First-principles data

Task: estimate the r2SCAN+rVV10 result for the reaction Al-O + HCl → Al-Cl + H-O of one molecule with one Al-O bond in non-crystalline Al2SiO5 (final state of the reaction at one typical site: 1.91 Å bond, attacked Al with 6 O neighbors, leaving O with 3 Al neighbors, angles to the bond 95° and 164°) (remark: a learned potential made the glass; other bonds change too; the molecule falls apart with no barrier).
Answer: Bader charge on the attacked Al atom 2.52 e, net Bader charge on the departing O -1.49 e, Bader charge q of the Cl from the incoming molecule -0.83 e and net Bader charge on the transferring H 0.63 e